Calculated properties

According to ωB97X-D3(BJ), the gas-phase silylation reaction InCl<sub>3</sub> + Si<sub>2</sub>H<sub>6</sub> → In(SiH<sub>3</sub>)Cl<sub>2</sub> + SiH<sub>3</sub>Cl has a r(In–Si) for the bond formed in the first product of 2.52 Å, a first-product Mayer bond order for the newly created In–Si bond of 0.94, a charge on In in the first product from Hirshfeld population analysis of 0.52 e, a newly formed Si–Cl bond distance in product 2 of 2.05 Å, a Si-Cl Mayer BO (bond formed, product 2) of 1.13 and a charge on the silicon centre in the second product by Hirshfeld partitioning of 0.34 e.